Computed values

According to r²SCAN molecular dynamics, the Ga recoil in ordered In$_{0.5}$Ga$_{0.5}$As (CuAu-ordered zinc blende, PKA bonded to 4 As, 144-atom supercell, 0 K, recoil along [-0.61 -1 0.69], 12° from the nearest bond direction, impact parameter 0.5 Å to the As atom 2.4 Å ahead, single trajectory at E$_{PKA}$ = 15.7 eV) has a distance between the recoiling atom and its original site 6.45 fs into the recoil of 0.42 angstrom, a distance between the recoiling atom and its original site 8.22 fs into the recoil of 0.53 angstrom, a distance between the recoiling atom and its original site 11.99 fs into the recoil of 0.75 angstrom, a distance between the recoiling atom and its original site 19.53 fs into the recoil of 1.05 angstrom, a distance between the recoiling atom and its original site 27.42 fs into the recoil of 1.15 angstrom and a distance between the recoiling atom and its original site 38.16 fs into the recoil of 1.21 angstrom.